Calculated properties

amorphous SiO2 with 4.1 OH/nm², reaction [C2H3O2]* + Mo(NtBu)2(NMe2)2 → NMe2* + [C2H3O2]Mo(NtBu)2(NMe2) (Mo(NtBu)2(NMe2)2 = bis(tert-butylimido)bis(dimethylamido)molybdenum) at a full inhibitor layer of acetic acid (bound by AcOH + OH* → C2H3O2* + H2O; 3.4 per nm²), less one molecule per cell,, 1.45 nm² supercell, gas pressure 10 Pa by transition-state theory on r²SCAN+rVV10 (remark: not checked against measurements; an unconfirmed saddle; one patch of a glass that a learned potential made; the slab has a lower form; with estimated vibrations) -> base-10 logarithm of the Arrhenius A factor for reaction from the adsorbed precursor state in s⁻¹ at 250 °C 12.4, base-10 logarithm of the unimolecular rate constant from the adsorbed state in s⁻¹ at 250 °C 3.6
amorphous TiO2 with 4.1 OH/nm², reaction [C5H7O2]* + MoCl5 → Cl* + [C5H7O2]MoCl4* at a full inhibitor layer of acetylacetone (enol) (bound by Hacac + OH* → C5H7O2* + H2O; 2.0 per nm²), 1.46 nm² supercell, gas pressure 10 Pa by transition-state theory on r²SCAN+rVV10 (remark: not checked against measurements; from a constrained structure, not a true saddle; one patch of a glass that a learned potential made; the constraint may raise the top; with estimated vibrations) -> base-10 logarithm of the Arrhenius A factor for reaction from the adsorbed precursor state in s⁻¹ at 400 °C 11.9, base-10 logarithm of the unimolecular rate constant from the adsorbed state in s⁻¹ at 400 °C 10.2
bare W(110), reaction [C4H7O]* + Mo(CO)6 → [C4H7O]Mo(CO)5* + CO at a full inhibitor layer of butanal (bound by butanal → C4H7O* + ½ H2; 4.0 per nm²), 1.48 nm² cell, gas at 10 Pa by transition-state theory on r²SCAN+rVV10 (remark: not checked against measurements; from a constrained structure, not a true saddle; with estimated vibrations) -> base-10 logarithm of the Arrhenius A factor for reaction from the adsorbed precursor state in s⁻¹ at 250 °C 10.0, base-10 logarithm of the unimolecular rate constant from the adsorbed state in s⁻¹ at 250 °C -7.2
amorphous Al2O3 with 7.2 OH/nm², reaction O-H* + Ru(EtCp)2 → O-Ru(EtCp)* + EtCpH (Ru(EtCp)2 = bis(ethylcyclopentadienyl)ruthenium) at a full inhibitor layer of acetylacetone (enol) (bound by Hacac + OH* → C5H7O2* + H2O; 3.6 per nm²), 1.11 nm² supercell, gas pressure 10 Pa by transition-state theory on r²SCAN+rVV10 (remark: not checked against measurements; crowded by its periodic images; from a constrained structure, not a true saddle; one patch of a glass that a learned potential made; the slab has a lower form; with estimated vibrations) -> base-10 logarithm of the Arrhenius A factor for reaction from the adsorbed precursor state in s⁻¹ at 250 °C 11.9, base-10 logarithm of the unimolecular rate constant from the adsorbed state in s⁻¹ at 250 °C -32.9
bare TiN(100), reaction MoCl5 → MoCl4* + Cl* at a full inhibitor layer of acetic acid (bound by AcOH → C2H3O2* + ½ H2; 5.6 per nm²), 1.78 nm² cell, gas at 10 Pa by transition-state theory on r²SCAN+rVV10 (remark: not checked against measurements; each molecule is taken to wait as the bound ion; from a constrained structure, not a true saddle; the adsorbed precursor is ionized, so this holds only at about one per cell; with estimated vibrations) -> base-10 logarithm of the Arrhenius A factor for reaction from the adsorbed precursor state in s⁻¹ at 400 °C 10.8, base-10 logarithm of the unimolecular rate constant from the adsorbed state in s⁻¹ at 400 °C -6.5
amorphous Si3N4 with 4.3 NH2 and 4.3 NH per nm², reaction NH2* + benzaldehyde → N=C7H6* + H2O, 1.16 nm² cell, gas at 10 Pa by transition-state theory on r²SCAN+rVV10 (remark: this method missed its lab check on sticking probabilities; its edge-sharing tetrahedra may be unusually reactive; one patch of a glass that a learned potential made; the saddle may be that of another motion; the slab has a lower form; with estimated vibrations) -> base-10 logarithm of the Arrhenius A factor for reaction from the adsorbed precursor state in s⁻¹ at 250 °C 9.9, base-10 logarithm of the unimolecular rate constant from the adsorbed state in s⁻¹ at 250 °C -5.2
bare Pt(111) slab, reaction Hf(NMe2)4 → Hf(NMe2)3* + NMe2* (Hf(NMe2)4 = tetrakis(dimethylamido)hafnium) at a full inhibitor layer of butanethiol (bound by BuSH → C4H9S* + ½ H2; 5.4 per nm²), less one molecule per cell,, 1.67 nm² supercell, gas pressure 10 Pa by transition-state theory on r²SCAN+rVV10 (remark: not checked against measurements; a surface atom is drawn up, over an unknown barrier; an unconfirmed saddle; the inhibitors move aside, over an unknown barrier; with estimated vibrations) -> base-10 logarithm of the Arrhenius A factor for reaction from the adsorbed precursor state in s⁻¹ at 250 °C 7.9, base-10 logarithm of the unimolecular rate constant from the adsorbed state in s⁻¹ at 250 °C -16.6
hydroxylated m-ZrO2(-111) surface (4.5 bridging OH/nm²), reaction Ru(tmm)(CO)3 → Ru(tmm)(CO)2* + CO (Ru(tmm)(CO)3 = tricarbonyl(trimethylenemethane)ruthenium) at a full inhibitor layer of butanethiol (bound by BuSH + OH* → C4H9S* + H2O; 3.0 per nm²), 1.33 nm² supercell, gas pressure 10 Pa by transition-state theory on r²SCAN+rVV10 (remark: not checked against measurements; an unconfirmed saddle; with estimated vibrations) -> base-10 logarithm of the Arrhenius A factor for reaction from the adsorbed precursor state in s⁻¹ at 250 °C 12.9, base-10 logarithm of the unimolecular rate constant from the adsorbed state in s⁻¹ at 250 °C -5.3
dimerized Si(100)-(2×1) slab bearing one NH2 per dimer along one side of the row and one H per dimer along the other, reaction Si-H* + SiMe3(NMe2) → Si-SiMe3* + HNMe2 (SiMe3(NMe2) = (dimethylamino)trimethylsilane), 1.18 nm² supercell, gas pressure 10 Pa by transition-state theory on r²SCAN+rVV10 (remark: this method missed its lab check on sticking probabilities; a higher saddle may lie on the way; the saddle covers only part of the step; with estimated vibrations) -> base-10 logarithm of the Arrhenius A factor for reaction from the adsorbed precursor state in s⁻¹ at 250 °C 9.8, base-10 logarithm of the unimolecular rate constant from the adsorbed state in s⁻¹ at 250 °C -4.5
bare Ru(0001), reaction Ru(chd)(CO)3 → Ru(chd)(CO)2* + CO* (Ru(chd)(CO)3 = tricarbonyl(1,3-cyclohexadiene)ruthenium) at a full inhibitor layer of acetic acid (bound by AcOH → C2H3O2* + ½ H2; 7.6 per nm²), 1.57 nm² cell, gas at 10 Pa by transition-state theory on r²SCAN+rVV10 (remark: not checked against measurements; a surface atom is drawn up, over an unknown barrier; from a constrained structure, not a true saddle; the inhibitors move aside, over an unknown barrier; the top may be a constrained point on the way into the layer; with estimated vibrations) -> base-10 logarithm of the Arrhenius A factor for reaction from the adsorbed precursor state in s⁻¹ at 250 °C 10.2, base-10 logarithm of the unimolecular rate constant from the adsorbed state in s⁻¹ at 250 °C -30.3
hydroxylated monoclinic HfO2(-111), with 2.3 terminal OH and 2.3 bridging OH per nm², reaction aniline → NHPh* + H* (by N-H scission), 1.31 nm² cell, gas at 10 Pa by transition-state theory on r²SCAN+rVV10 (remark: this method missed its lab check on sticking probabilities; the adsorbed and transition states count from slightly different forms of the surface; the reference surface relaxed to a lower form; the surface rearranged as it relaxed; with estimated vibrations) -> base-10 logarithm of the Arrhenius A factor for reaction from the adsorbed precursor state in s⁻¹ at 250 °C 13.8, base-10 logarithm of the unimolecular rate constant from the adsorbed state in s⁻¹ at 250 °C 4.9
bare Cu(111) slab, reaction HfI4 → HfI4* (between the inhibitors) at a full inhibitor layer of acetylacetone (enol) (bound by Hacac → C5H7O2* + ½ H2; 2.7 per nm²), 1.48 nm² supercell, gas pressure 10 Pa by transition-state theory on r²SCAN+rVV10 (remark: not checked against measurements; from a constrained structure, not a true saddle; the inhibitors move aside, over an unknown barrier; the top may be a constrained point on the way into the layer; with estimated vibrations) -> base-10 logarithm of the Arrhenius A factor for reaction from the adsorbed precursor state in s⁻¹ at 250 °C 12.1, base-10 logarithm of the unimolecular rate constant from the adsorbed state in s⁻¹ at 250 °C 10.0